DFT results

With r²SCAN+rVV10, we obtain for a substrate-free HfO2 film with a thickness of 12 cation layers, cut parallel to the (001) plane of the polar Pca21 crystal (polar axis: c, supercell: 1×2, negative-to-positive face transfer: 1 O²⁻ per 52 Å²) (remark: not checked against measurements) a surface energy (mean of both faces) of 2.35 J/m^2, a relative energy with the bulk monoclinic (P21/c) phase set to zero of 365.4 meV per cation, a bulk energy of the parent phase with respect to monoclinic P21/c bulk of 44.8 meV per cation and a vacuum-level shift on going from the negatively to the positively polarised face of 0.02 eV.